Calculated properties

## atomic O adsorbed on chlorinated α-Al2O3(0001), with 5.1 terminal Cl and 5.1 bridging OH per nm², coverage 0.73 per nm²
r²SCAN+rVV10 results
remark: not checked against measurements; at best metastable, as a reacted form is lower in r2SCAN+rVV10; a bond of the surface opens
adsorption energy (negative if bound): -1.71 eV
adsorption energy referenced to half a gas-phase O<sub>2</sub> molecule: 1.12 eV

## SiMe3Cl adsorbed on bare α-MoO3(010), molecular adsorption, coverage 0.77 nm⁻²
r²SCAN+rVV10 results
remark: not checked against measurements; at best metastable, as a reacted form is lower in r2SCAN+rVV10
adsorption energy (negative if bound): -0.35 eV

## SiH<sub>2</sub>I<sub>2</sub> on clean C54-TiSi<sub>2</sub>(001), molecular adsorption, coverage 0.64 nm⁻²
rev-vdW-DF2 results
remark: not checked against measurements; the thin slab distorts; the surface is metastable, as it has a lower form; at best metastable, as a reacted form is lower in r2SCAN+rVV10
adsorption energy (negative if bound): -1.40 eV

## C2H2 adsorbed on fluorinated monoclinic HfO2(-111), with 18.3 F per nm², coverage 0.76 per nm², intact
ωB97M-V//r²SCAN+rVV10 results
remark: not checked against measurements; the surface is metastable, as it has a lower form
adsorption energy (negative if bound): -0.42 eV